Simulation summary

Compound	System	Method	Breaking C-H bond distance at the TS [Å]	abs(ν_imag) at the TS, rigid slab [cm-1]	net Bader charge of the adsorbate at the transition state [e]	ΔZPE‡ (forward) [eV]
the reaction Ir(hfac)(CO)2* → Ir(CF3C(O)CC(CF3)O)(CO)2* + H* on Ir(211)	hfac: hexafluoroacetylacetonate	rev-vdW-DF2	1.55	929	-0.63	-0.15